## Pt2ReSSe5 [P3m1, No. 156]
rVV10+SOC results
magnetic moment per atom: 0.11 μB per atom

## CrFCl2 [Immm, No. 71], +1% biaxial strain in the (001) plane
TASK results
directional harmonic mean hole mass ⟨1/m_h*⟩⁻¹: 2.144 m_0
highest spin magnetic moment among all atomic sites: 2.932 μB

## AuYOS [Cmme, No. 67]
GGA-PBEsol results
average electron effective mass: 1.19 m_0

## MgGeP2 [Cm]
PET-OMat-S (machine-learned potential) results
energy per atom referenced to the I-42d atomic arrangement: 128.8 meV per atom

## Pd7Ge [Fm-3m, No. 225]
OFR2 results
formation energy from the elements: -0.19 eV/atom

## Si2CN4 [Aea2], +1% uniaxial strain along [010], other dimensions held
r²SCAN results
strain energy: 1.968 meV per atom
uniaxial stress (tension positive): 4.765 GPa

## CsCl-type AlFe
r²SCAN results
magnetic moment per atom: 0.39 μB per atom

## HfZrSnSe6 [P312]
HSE results
computed smallest valence-to-conduction band gap at the same k-point: 0.942 eV

## YbLiSi [P-6m2, No. 187]
GGA-PBEsol results
formation energy from the elements: -0.39 eV/atom

## W2HfO8 [P-3m1, No. 164]
LDA results
computed bandgap energy: 3.59 eV

## ReCaF6 [R-3, No. 148], -2.4% uniaxial strain along [0001]
B1WC results
remark: doubtful: the cell may not be fully relaxed
computed bandgap energy: 3.53 eV

## In2B2PAs3 [Cm, No. 8]
PET-OMAD-S (machine-learned potential) results
atomic volume: 19.4 Å³ per atom